First-principles data

[HSE12s] InAgCa2 (space group Fm-3m): calculated bandgap energy = 0.00 eV
[PBE0] Ag2Pb2SeTeF2 (space group P4mm): calculated bandgap energy = 2.35 eV
[GW (G₀W₀@r²SCAN)] Ga2MgSiN4 (space group I-42m), biaxial ε∥ = -3%, (001) plane: calculated bandgap energy = 4.81 eV
[HSE06] In2GaN3 (space group P3m1): calculated bandgap energy = 0.95 eV
[OFR2] AlZnAsTe (space group R3m): calculated bandgap energy = 1.34 eV
[HISS] Hg5S4Se (space group I4/mmm), on the lattice of Pb5S4Se: calculated bandgap energy = 0.00 eV
[LDA] ordered Ga0.5Al0.5As0.5Sb0.5 (space group Pmm2), biaxial ε∥ = -1.6%, (001) plane (remark: doubtful: the gap is so narrow that the bands may be crossed or inverted): calculated bandgap energy = 0.12 eV
[SCAN] Li3Sr (space group Pm-3m): calculated bandgap energy = 0.00 eV
[M06-2X] PdCaH2 (space group R-3m): calculated bandgap energy = 3.54 eV
[HSE06] NiAs-type CuSn, biaxial ε∥ = -1.2%, (10-10) plane: calculated bandgap energy = 0.00 eV
[r²SCAN] Pd2CuAl (space group P4/mmm): calculated bandgap energy = 0.00 eV
[r²SCAN+rVV10] AlSF (space group P3m1): calculated bandgap energy = 4.87 eV
[r²SCAN0] wurtzite AlAs (space group P63mc): calculated bandgap energy = 3.29 eV [observed: AlAs (phase not stated): band gap = 2.22 eV (77 K, indirect, excitonic gap, photoluminescence)]
[HSE06] AlIn2AsSb2 (space group I-4m2), biaxial ε∥ = +3%, (001) plane: calculated bandgap energy = 0.43 eV
[r²SCAN+SOC] VTiB4 (space group Immm): calculated bandgap energy = 0.00 eV
[TASK] Bi2Pd4Zr3As2 (space group I-42m): calculated bandgap energy = 0.52 eV
[GW (G₀W₀@r²SCAN)] ordered MgIn1.5Al0.5O4 (space group R-3m): calculated bandgap energy = 4.12 eV
[HSE06] V2MoO8 (space group Cmm2), +2% uniaxial strain along [100], other dimensions held: calculated bandgap energy = 2.19 eV
[B3PW91] Al2Sr3O6 (space group I4/mmm), +1.6% biaxial strain in (001), no Poisson relaxation: calculated bandgap energy = 3.88 eV [observed: unstrained Al2Sr3O6 (Pa-3): band gap = 6.3 eV]
[DD-RSH-CAM] NaH2N (space group P-421m), biaxial ε∥ = -1%, (001) plane: calculated bandgap energy = 6.15 eV
[HSE06] PbMgSeS (space group I41md), keeping the MgCdSeS lattice: calculated bandgap energy = 0.90 eV
[HSE06] Heusler GaMnFe2 (remark: not the ground state): calculated bandgap energy = 0.00 eV
[evGW0@r²SCAN] cubic BaZrO3 (space group Pm-3m): calculated bandgap energy = 5.08 eV [observed: band gap = 5.3 eV (cubic perovskite)]
[DSH] Rb2HOBr (space group P21/m): calculated bandgap energy = 7.57 eV
[LDA] SnTe (space group Pnma) (remark: doubtful: the gap is so narrow that the bands may be crossed or inverted): calculated bandgap energy = 0.12 eV [observed: SnTe (rock salt): band gap = 0.18 eV (300 K, direct)]
[MS-PBEl] MgYAu2Cd2 (space group P-3m1), +0.5% biaxial strain in the (0001) plane: calculated bandgap energy = 0.00 eV
[HISS] InPd5 (space group P-62m): calculated bandgap energy = 0.00 eV
[OFR2] InNi2Ag (space group P63/mmc), keeping the MgNi2In lattice: calculated bandgap energy = 0.00 eV
[HSE06] W3V2 (space group R-3m): calculated bandgap energy = 0.00 eV
[HSE06] Ru2Mo (space group Cmcm): calculated bandgap energy = 0.00 eV
[HSE06] Sn3Ti2C5 (space group P3m1): calculated bandgap energy = 1.57 eV
[LDA] NiCo2Al3 (space group P4/mmm): calculated bandgap energy = 0.00 eV